Computed values

copper telluride (CuTe5) (No. 65) / GGA-PBEsol / enthalpy of formation: 0.04 eV atom⁻¹
LaYCN2O2 (No. 156) / LAK / enthalpy of formation: -2.44 eV atom⁻¹
Na3TaSe4 (I-42m) / GAM / enthalpy of formation: -0.77 eV atom⁻¹
Al3N2As (No. 155) / DFT-LDA (remark: doubtful: it includes the strain energy of another functional's geometry) / enthalpy of formation: -0.69 eV atom⁻¹
TiTaMoCo (Imm2) / DFT-LDA (remark: doubtful: it includes the strain energy of another functional's geometry) / enthalpy of formation: -0.06 eV atom⁻¹
V2CoIn intermetallic (No. 71) / PET-OMat-S (machine-learned potential) / enthalpy of formation: 0.08 eV atom⁻¹
zirconium iron boride (ZrFe5B2) (No. 71), FM spin arrangement / DFT-LDA / enthalpy of formation: -0.41 eV atom⁻¹
InSeO3H (P-1) / SevenNet-0 (machine-learned potential) / enthalpy of formation: -0.76 eV atom⁻¹